Calculations on the (100) surface of NbFeSb (space group F-43m) (no spin) with r2SCAN yield a surface formation energy of 2.41 J/m².
With r2SCAN, we obtain for the (331) samarium digermanate pyrochlore surface (remark: may be polar) a surface formation energy of 1.38 J/m².
With r2SCAN, we obtain for the (0001) Pd₂Sr₃ surface (space group P6₃/mmc) a surface formation energy of 0.29 J/m².
Calculations on the (100) N₃TaYb₂ surface (space group C2/c) with r2SCAN (remark: may be polar) yield a surface formation energy of 1.36 J/m².